Calculated properties

## monoclinic Ta2TiO6 (tantalum titanium oxide) (space group Cm, No. 8)
PBEsol+DMFT results
largest paramagnetic-state d-shell local moment at long times: 0.155 μB
instantaneous d-shell moment (maximum over sites): 1.273 μB

## monoclinic IrNi5 intermetallic (space group C2/m, No. 12), +1.6% strain applied along the [001] axis
GGA-PBEsol results
lattice parameter along the a axis: 7.941 Å
lattice parameter b: 3.500 Å
unit-cell parameter c: 5.086 Å
calculated density: 12.07 g/cm³
average nearest-neighbor distance: 2.482 Å
d_min(Ir–first shell): 2.500 Å

## trigonal Ba3Nb2TiO9 (barium niobium titanium oxide) (space group P-3m1, No. 164)
GGA-PBEsol results
formation energy from the elements: -3.07 eV atom⁻¹

## LaYO3 (space group P2/c)
GGA-PBEsol results
formation energy from the elements: -3.53 eV atom⁻¹

## trigonal ordered Mg0.5Cd0.25Zn0.25O (space group P3m1, No. 156), (0001) in-plane biaxial strain of +1.2%
vdW-DF-cx results
harmonic average of the effective mass of holes over crystal directions: 0.940 m_e
E_strain: 1.641 meV/atom
mean biaxial stress (tension positive): 1.492 GPa

## C26H20N2O4S4 (space group C2/c)
DD-PBE0 results
calculated minimum direct energy gap: 2.489 eV

## Sb2S3, sheet, +0.8% uniaxial strain along a shortest lattice vector
TPSS results
calculated bandgap: 1.42 eV

## tetragonal AgAlSiTe4 (space group I-4, No. 82), +0.8% strain applied along the [001] axis
LDA results
remark: doubtful
harmonic average of the effective mass of holes over crystal directions: 0.286 m_e

## cubic Sc2RuNi intermetallic (space group Fm-3m, No. 225)
r²SCAN results
N(E) within ~0.2 eV of EF: 0.409 states/eV per atom
average electron speed at the Fermi level: 4.513 10⁵ m/s

## triclinic ordered Cd0.75Hg0.25Se0.25S0.75 (space group P1, No. 1)
GGA-PBEsol results
calculated bandgap: 0.30 eV

## triclinic C22H4F8O2 (space group P-1, No. 2)
PBEsol+D3(BJ) results
calculated minimum direct energy gap: 1.958 eV

## tetragonal MnFe3Ga4 intermetallic (space group P4/mmm, No. 123)
GGA-PBEsol results
N(E) within ~0.2 eV of EF: 0.956 states/eV per atom
near-EF spin polarization: -64.90 %
G_VRH: 85.86 GPa
polycrystalline Young's modulus (Hill): 223.0 GPa
C11: 251.7 GPa
C12: 149.4 GPa

## triclinic C10H6Br2CuI4N2 (space group P-1, No. 2)
PBEsol+D3(BJ) results
largest atomic spin magnetic moment: 0.445 μB

## monoclinic ZrICl (space group C2/m, No. 12)
r2SCAN+D3(BJ) results
calculated bandgap: 0.64 eV

## Pt5GeP (space group P4/mmm)
GGA-PBEsol results
average volume per atom: 15.1 Å^3/atom

## orthorhombic K2PdSe2 (potassium palladium selenide) (space group Cmc21, No. 36)
PET-OMat-S (machine-learned potential) results
bulk modulus B0: 27 GPa

## hexagonal MoIr3 intermetallic (space group P63/mmc, No. 194), -1.5% biaxial (0001) strain at constant perpendicular cell length
r²SCAN results
remark: doubtful
E_strain: 18.73 meV/atom

## Pt8Al (space group I4/mmm), -1% uniaxial strain along [001]
OFR2 results
N(E) within ~0.2 eV of EF: 0.893 states/eV per atom
E_strain: 0.627 meV/atom
σ (uniaxial, tension positive): -1.366 GPa

## cubic VPd3 intermetallic (space group Pm-3m, No. 221), +4.5% strain along the [001] axis, no transverse cell relaxation
WC results
total magnetic moment per atom: 0.33 Bohr magnetons per atom

## GeMn2F6 (space group P-31m)
GGA-PBEsol results
largest atomic spin magnetic moment: 4.538 μB

## orthorhombic SrCaMgPAs (space group Cmc21, No. 36), (100) in-plane biaxial strain of +3.6%
mBEEF results
calculated minimum direct energy gap: 1.909 eV

## trigonal MgMoF6 (magnesium molybdenum fluoride) (space group P-31c, No. 163), (0001) in-plane biaxial strain of +1.6%
r²SCAN results
average volume per atom: 13.0 Å^3/atom

## monoclinic Ag4Au5Mn intermetallic (space group P2/m, No. 10)
r2SCAN+rVV10 results
remark: not the ground state
N(E) within ~0.2 eV of EF: 0.277 states/eV per atom
near-EF spin polarization: -13.66 %
largest atomic spin magnetic moment: 4.316 μB

## trigonal B6PBi3Sb2 (space group P3m1, No. 156), +2.4% strain along the [1-100] axis, no transverse cell relaxation
GGA-PBEsol results
E_strain: 6.031 meV/atom
σ (uniaxial, tension positive): 4.517 GPa